AlBiS (space group No. 36), -1% (001) biaxial strain by vdW-DF → density of states within about 0.2 eV of the Fermi energy 0.141 states/eV per atom, mean in-plane stress σ∥ (positive = tensile) -0.807 GPa
CoIr3 (space group No. 221) by vdW-DF-C09 → density of states within about 0.2 eV of the Fermi energy 1.391 states/eV per atom, ⟨vF⟩ 4.118 10⁵ m/s
RhSi2V5 (space group No. 115) by DFT-r2SCAN → density of states within about 0.2 eV of the Fermi energy 0.662 states/eV per atom
Pd5Ti3 (space group No. 123), uniaxial [100] strain of +2.4% by optB88-vdW → density of states within about 0.2 eV of the Fermi energy 0.728 states/eV per atom
PbSi3Sn4 (space group No. 38) by DFT-PBEsol → density of states within about 0.2 eV of the Fermi energy 0.118 states/eV per atom
Mo2NbS3Se3 (space group No. 8) by rVV10 → density of states within about 0.2 eV of the Fermi energy 0.374 states/eV per atom
Al3Ru5 (space group No. 65) by DFT-r2SCAN (remark: not the ground state) → density of states within about 0.2 eV of the Fermi energy 0.566 states/eV per atom, spin polarization around the Fermi energy -3.18 %, largest atomic spin magnetic moment 1.512 μ_B
Ag2PdZn2 (space group No. 166) by PBEsol+SOC → density of states within about 0.2 eV of the Fermi energy 0.232 states/eV per atom
CrVZrN3 (space group P3m1) by DFT-PBEsol → density of states within about 0.2 eV of the Fermi energy 0.475 states/eV per atom, spin polarization around the Fermi energy -3.18 %, largest atomic spin magnetic moment 2.047 μ_B
CoPt2Ni5 (space group I4/mmm), +1.5% uniaxial strain along [001] by DFT-PBEsol → density of states within about 0.2 eV of the Fermi energy 1.389 states/eV per atom, spin polarization around the Fermi energy -68.40 %, largest atomic spin magnetic moment 1.856 μ_B, strain energy Es 1.161 meV atom⁻¹, σ (uniaxial, tension positive) 2.063 GPa
NiAu6In2 (space group C2/m) by DFT-PBEsol → density of states within about 0.2 eV of the Fermi energy 0.365 states/eV per atom
C3Hf2W2 (space group No. 12) by DFT-r2SCAN → density of states within about 0.2 eV of the Fermi energy 0.380 states/eV per atom
Bi2LuY (space group No. 123), with the lattice vectors of YUBi2 by DFT-r2SCAN → density of states within about 0.2 eV of the Fermi energy 0.096 states/eV per atom
VWB4 (space group Pmmm), -2% uniaxial strain along [100] by DFT-HSE06 → density of states within about 0.2 eV of the Fermi energy 0.307 states/eV per atom, strain energy Es 6.654 meV atom⁻¹, σ (uniaxial, tension positive) -12.92 GPa
Sn3S (space group Pmm2), +1% biaxial strain in the (001) plane by DFT-HSE06 (remark: doubtful: the k-mesh, or the interpolation on it, may be too coarse) → density of states within about 0.2 eV of the Fermi energy 0.291 states/eV per atom, ⟨vF⟩ 9.790 10⁵ m/s
As4BGa4N (space group No. 44) by DFT-PBEsol → density of states within about 0.2 eV of the Fermi energy 0.113 states/eV per atom
BiFeO6Ti2 (space group No. 107), with the lattice vectors of ScTi2BiO6 by DFT-r2SCAN → density of states within about 0.2 eV of the Fermi energy 0.256 states/eV per atom, spin polarization around the Fermi energy 84.20 %, largest atomic spin magnetic moment 3.621 μ_B
L12 Ni3Pt by WC → density of states within about 0.2 eV of the Fermi energy 1.654 states/eV per atom, ⟨vF⟩ 2.521 10⁵ m/s, spin polarization around the Fermi energy -59.88 %, largest atomic spin magnetic moment 0.670 μ_B
Ag2CuIn2 (space group No. 164) by WC → density of states within about 0.2 eV of the Fermi energy 0.247 states/eV per atom
SrCuAs (space group P63/mmc) by DFT-PBEsol → density of states within about 0.2 eV of the Fermi energy 0.108 states/eV per atom
NTaTe (space group No. 129) by rVV10+SOC → density of states within about 0.2 eV of the Fermi energy 0.466 states/eV per atom
Fe2Co3Cu3 (space group P-4m2) by DFT-PBEsol → density of states within about 0.2 eV of the Fermi energy 0.698 states/eV per atom, spin polarization around the Fermi energy -51.25 %, largest atomic spin magnetic moment 2.644 μ_B
Fe2O6SrZr (space group No. 123) by TPSS → density of states within about 0.2 eV of the Fermi energy 0.531 states/eV per atom, spin polarization around the Fermi energy -68.03 %, largest atomic spin magnetic moment 1.125 μ_B
Pt5Sn2 (space group No. 123), uniaxially strained by +2% along [110], zero transverse strain by DFT-PBEsol → density of states within about 0.2 eV of the Fermi energy 0.212 states/eV per atom, strain energy Es 6.383 meV atom⁻¹, σ (uniaxial, tension positive) 5.616 GPa